Calculated properties

Task: estimate the LAK on r2SCAN geometries result for a Ga atom (bonded to 4 O; to 5 O without the defect; 3.25 Å from the defect) at an O vacancy holding one H (charge +1; as H on metal; the missing O was bonded to 2 In, 1 Ga and 1 Zn; nearest metals In at 2.0 Å, Zn at 2.1 Å, In at 2.4 Å, Ga at 3.0 Å and Ga at 3.3 Å) in non-crystalline In–Ga–Zn oxide with [In]:[Ga]:[Zn] = 1:3:2 (remark: such values missed their lab check; a learned potential made the glass).
Answer: ⁷¹Ga quadrupolar coupling constant C_Q 11.7 MHz

Q: What does DD-PBE0 on HSE06 geometries give for a F–Cd defect pair (FN–CdGa) in GaN (charge 0, spin 1/2, about C1 symmetry, nucleus: N with 4 Ga at 1.93 to 1.95 Å, 1.94 Å from the atom with the most spin, the lower in isotropic coupling's size of 2 such) (remark: this charge is never the stable one)?
A: The ¹⁴N isotropic hyperfine coupling constant is 30.0 MHz, the nitrogen-14 anisotropic hyperfine parameter (A∥ − a)/2 is 3.00 MHz, the ¹⁴N quadrupole coupling constant e²qQ/h is -0.22 MHz and the Voronoi spin population of the atom is 0.069 electrons.

Task: estimate the rev-vdW-DF2 result for atomic I adsorbed on Rh(111) precovered with 1.9 (MeCp) per nm² (1.57 nm² cell) (remark: this method missed its lab check on clean surfaces).
Answer: E_ads (negative if bound) -3.34 eV

Q: What does RPBE//rev-vdW-DF2 give for chd* → cyclo[CH2CHCHCHCHCH]* + H* over molybdenum (110) precovered with 5.3 bromine atoms per nm² (1.12 nm² cell, chd: 1,3-cyclohexadiene) (remark: the layer rearranges into a higher form than its reference, and a lower one may exist; any barrier to entering the layer is left out)?
A: The transition-state energy referenced to the vapour-phase reactant is 0.98 eV.

Task: estimate the PBEsol + Kubo-Greenwood result for randomly placed Ti atoms on Si sites in TiSi (Pnma) (6.2 per 100 lattice sites, or 12% of the Si sites, begun with parallel moments, atoms at rest, averaged over directions, two spin channels in parallel) (remark: spin mixing could raise it; may be somewhat high, as the method gives the perfect crystal a resistivity too; the host has few or slow carriers, so it may be off severalfold; relaxed without spin).
Answer: residual resistivity ρ_0 169 μΩ-cm and specific residual resistivity of the defects ρ_0/c 27 μΩ cm per % of sites

Q: What does r2SCAN ΔSCF on r2SCAN+rVV10 geometries give for a C atom (bonded to O and 2 C) of intact adsorbed hexafluoroacetylacetone (enol) on uncovered (111) face of aluminum (coverage 0.91 per nm²) (remark: not checked against measurements)?
A: The core-level C 1s binding-energy shift (relative to C bonded to O and 2 C in gaseous Hhfac, 1.23, 1.43 and 1.54 Å from its heavy neighbours, after adding the adsorbate-free surface's work function) is -4.30 eV, the initial-state part of the C 1s shift (relative to C bonded to O and 2 C in gaseous Hhfac, 1.23, 1.43 and 1.54 Å from its heavy neighbours, after adding the adsorbate-free surface's work function) is -1.56 eV and the final-state (screening) part of the C 1s shift (relative to C bonded to O and 2 C in gaseous Hhfac, 1.23, 1.43 and 1.54 Å from its heavy neighbours, after adding the adsorbate-free surface's work function) is -2.74 eV.

Q: What does PBEsol on HSE06 geometries give for a Zn–S defect pair (ZnAl–SN) in AlN (charge +1, spin 1/2, about Cs symmetry, nucleus: S with 3 Al at 2.19 to 2.27 Å and 1 Zn at 2.23 Å, part of the defect, 3.22 Å from the atom with the most spin)?
A: The ³³S nuclear quadrupole coupling constant is -3.52 MHz and the Voronoi spin population of the atom is 0.038 electrons.

Task: estimate the rev-vdW-DF2 result for an ordered monolayer of the aminosilane C16H37NSi (O-H* + R-SiMe2(NMe2) → O-SiMe2R* + HNMe2, R = dodecyl) on 4H-SiC(0001), with one OH on each top Si atom (remark: this kind of calculation missed its lab check; on the hexagonally stacked one of this polytype's two terraces; at one density or more, the reference surface relaxed to a lower form).
Answer: surface coverage that minimizes the energy per molecule (out of 2.04, 2.44 and 3.05) 2.04 molecules/nm²

Q: What does hybrid DFT (HSE06) give for interstitial Pd in cubic Sc2O3 (Ia-3) (remark: a lower state may be missing; less sure for a partly filled d or f shell; the host's gap may be too narrow; this method missed its lab check)?
A: The (+/2+) CTL above the VBM is 2.28 eV, the (+/2+) CTL below the CBM is 3.43 eV, the (0/+) CTL above the VBM is 2.98 eV and the (0/+) CTL below the CBM is 2.73 eV.

Q: What does HISS give for a vacancy–In defect pair (VO–InZn) in ZnO (net spin 0 μB at charge +3 and 1 μB at charge +2, in a metastable form at charge +3) (remark: one charge is never the lowest (negative U); the pair isn't bound at some charges; such values missed their lab check)?
A: The relaxation energy in charge state +3, from the equilibrium geometry of charge state +2 is 1.18 eV and the relaxation energy in charge state +2, from the equilibrium geometry of charge state +3 is 1.56 eV.

Q: What does HSE06-D3(BJ) on r2SCAN+rVV10 geometries give for a 5-layer stack of H-MoTe2 in AbA BcB AbA BcB CaC stacking (sites lettered from the bottom, anions in capitals) (remark: not checked against measurements)?
A: The electrostatic potential step Δφ across the slab (vacuum above minus below) is -105.8 mV and the out-of-plane polarization P_2D (positive upward) is -0.937 pC/m.

Q: What does DD-PBE0 on HSE06 geometries give for a Ni-on-Si substitution (NiSi) in zinc-blende SiGe (an ordered alloy, charge -2, spin 1, about C3v symmetry, nucleus: Si with 4 Ge at 2.37 to 2.41 Å, 3.84 Å from the atom with the most spin, mean of 3 alike) (remark: the isotropic part lacks core polarization)?
A: The isotropic ²⁹Si hyperfine parameter A_iso is -8.85 MHz and the b(²⁹Si) (A∥ = a + 2b) is -1.34 MHz.